Calculated properties

compound; system; theory; remark; abs. face-to-face vacuum-level offset [eV]
isolated slab with 8 metal-atom layers built from bulk P42/nmc HfO2 in the (112) orientation; planes indexed using lattice constants 3.6, 3.6, 5.2 Å, after adsorption of 2 H2O on each face of the 36 Å² cell; LDA on r²SCAN+rVV10 geometries; "not checked against measurements; it may have no barrier to the lower form; sensitive to the arrangement of H; only metastable"; 0.02
M-phase (P21/c) Hf0.5Zr0.5O2 (011) film with 8 layers of metal ions and vacuum on both sides; alternating Hf/Zr layers, coverage of 1 NH3 per 38 Å² surface cell on each side; LDA on r²SCAN+rVV10 geometries; "not checked against measurements; sensitive to the arrangement of H"; 0.03
unsupported orthorhombic SnO2(001) film (α-PbO2 type, Pbcn, 6 cation layers); Miller indices referred to a 4.7 × 5.7 × 5.2 Å cell, 2×1 surface cell, 3 HF adsorbed per 54 Å² cell on each surface; PBEsol on r²SCAN+rVV10 geometries; "not checked against measurements; sensitive to the arrangement of H"; 0.00